DFT results

formula & case & method & remark & Ti 2p3/2 binding energy shift relative to the substrate peak [eV] \\
\hline
clean TiN(100) surface & surface Ti atom (bonded to 5 N, and to F of the adsorbate; 0.1 Å below the adsorbate-free surface's top heavy atom) beside intact adsorbed CF3, adsorbed at a surface density of 0.86 × 10¹⁴ per cm² & PBEsol ΔSCF on r²SCAN+rVV10 geometries & its lab check passed, but had no case like this & 0.21 \\